Calculated properties

Within r2SCAN+rVV10, the (11-22) surface of AuHg2 (space group P63/mmc, no. 194) (remark: perhaps lowered by a distortion) is found to have a surface energy of 0.5 J m⁻².
WAs2O7 (space group C2) was studied in r2SCAN+U, where its E_form equals -1.6 eV/atom.